DFT results

1. C20H16Br2CuN8S2 (space group P-1): r2SCAN+rVV10 effective density of valence states at 300 K 6e+20 per cm³, distance to the next valence band of its spin 0.37 eV, distance to the valence top of the other spin 0.35 eV
2. CrPSe3 (space group Pnma, #62): r2SCAN+rVV10 effective density of valence states at 300 K 2.1e+19 per cm³, distance to the next valence band of its spin 0.00 eV, distance to the valence top of the other spin 0.21 eV
3. C4H10Cl4O2W (space group Cc): r2SCAN+rVV10 effective density of valence states at 300 K 1e+21 per cm³, distance to the next valence band of its spin 0.00 eV, distance to the valence top of the other spin 2.53 eV
4. V4GdEu3O16 (space group C222, #21): DFT-r2SCAN effective density of valence states at 300 K 7.5e+20 per cm³, distance to the next valence band of its spin 0.00 eV, distance to the valence top of the other spin 0.28 eV